Computed values

Calculations on an In atom (neighbours O at 2.13, 2.13, 2.22 and 2.28 Å; H at 1.77 Å; nearest metal Zn at 3.19 Å; 1.77 Å from the defect) at an O vacancy holding one H (charge -1; as H on metal; the missing O was bonded to 1 In, 1 Ga and 2 Zn; nearest metals Ga at 1.7 Å, Zn at 1.9 Å, In at 2.4 Å, Zn at 2.5 Å and Ga at 3.5 Å) in amorphous InGaZnO4 (cooled at 3 K/ps) with LAK on r²SCAN geometries (remark: such values missed their lab check, which had only other elements; a learned potential made the glass; it may ionize in a larger cell; metals trap two of the electrons, and in HSE06 such forms are almost never as stable as charge +1) yield a quadrupole coupling C_Q of ¹¹⁵In of 310 MHz and a field-gradient asymmetry η of 0.23. With LAK on r²SCAN geometries, we obtain for an In atom (with a share of the trapped electrons; neighbours O at 2.07, 2.21, 2.21, 2.38 and 2.42 Å; nearest metal Ga at 2.86 Å; 1.81 Å from the defect) at an O vacancy holding one H (charge -1; as H on metal; the missing O was bonded to 4 In; nearest metals Ga at 1.7 Å, In at 1.7 Å, In at 1.8 Å, In at 3.2 Å and Zn at 3.6 Å) in amorphous indium gallium zinc oxide with an atomic ratio of In:Ga:Zn = 4:1:1 (remark: such values missed their lab check, which had only other elements; a learned potential made the glass; it may ionize in a larger cell; metals trap two of the electrons, and in HSE06 such forms are almost never as stable as charge +1; the sign means little, as η is near 1) a quadrupole coupling C_Q of ¹¹⁵In of -129 MHz and a field-gradient asymmetry η of 0.87. With r2SCAN, we obtain for an In atom (bonded to 6 O; 3.98 Å from the defect) at interstitial H (charge -1; as a hydroxyl; nearest metals In at 2.6 Å, In at 2.6 Å, In at 2.8 Å, In at 2.9 Å and In at 3.0 Å) in amorphous indium gallium zinc oxide with an atomic ratio of In:Ga:Zn = 10:1:1 (remark: such values missed their lab check, which had only other elements; a learned potential made the glass; it may ionize in a larger cell; metals trap two of the electrons, and in HSE06 such forms are almost never as stable as charge +1; includes a lasting rearrangement of the glass) a quadrupole coupling C_Q of ¹¹⁵In of -114 MHz and a field-gradient asymmetry η of 0.50. With HSE06 on r²SCAN geometries, we obtain for an In atom (bonded to 5 O; 2.17 Å from the defect) at an O vacancy (charge +2; the missing O was bonded to 2 In and 1 Ga; nearest metals In at 2.2 Å, In at 2.5 Å, Ga at 3.0 Å, Ga at 3.1 Å and In at 3.3 Å) in amorphous indium gallium zinc oxide with an atomic ratio of In:Ga:Zn = 3:1:2 (remark: such values missed their lab check, which had only other elements; a learned potential made the glass; includes a lasting rearrangement of the glass) a quadrupole coupling C_Q of ¹¹⁵In of -363 MHz. With r2SCAN, we obtain for an In atom (bonded to 6 O at 2.10 to 2.35 Å) in amorphous indium gallium zinc oxide with an atomic ratio of In:Ga:Zn = 2:2:1 (defect-free, melt-quenched sample 8) (remark: such values missed their lab check, which had only other elements; a learned potential made the glass) a quadrupole coupling C_Q of ¹¹⁵In of -133 MHz and a field-gradient asymmetry η of 0.22. With r2SCAN, we obtain for an In atom (bonded to 5 O; to 6 O without the defect; 2.72 Å from the defect) at an O vacancy holding two H (charge +2; as one H on metal and a hydroxyl; the missing O was bonded to 3 In; nearest metals In at 1.8 Å, In at 2.5 Å, In at 2.7 Å, Zn at 3.3 Å and In at 3.5 Å) in amorphous In-Ga-Zn oxide (In:Ga:Zn = 3:1:1) (remark: such values missed their lab check, which had only other elements; a learned potential made the glass) a quadrupole coupling C_Q of ¹¹⁵In of 357 MHz and a field-gradient asymmetry η of 0.20. With HSE06 on r²SCAN geometries, we obtain for an In atom (neighbours O at 2.14, 2.15, 2.17, 2.20 and 2.20 Å; nearest metal In at 3.12 Å; 2.14 Å from the defect) at an O vacancy (charge +2; the missing O was bonded to 3 In; nearest metals In at 2.1 Å, In at 2.5 Å, In at 3.3 Å, In at 3.4 Å and In at 3.5 Å) in In<sub>2</sub>O<sub>3</sub> in the amorphous state (remark: such values missed their lab check, which had only other elements; a learned potential made the glass; includes a lasting rearrangement of the glass; the sign means little, as η is near 1) a quadrupole coupling C_Q of ¹¹⁵In of 206 MHz and a field-gradient asymmetry η of 0.95. Calculations on an In atom (bonded to 5 O at 2.03 to 2.21 Å) in amorphous indium gallium zinc oxide with an atomic ratio of In:Ga:Zn = 5:1:6 (defect-free, melt-quenched sample 4) with HSE06 on r²SCAN geometries (remark: such values missed their lab check, which had only other elements; a learned potential made the glass) yield a quadrupole coupling C_Q of ¹¹⁵In of 402 MHz.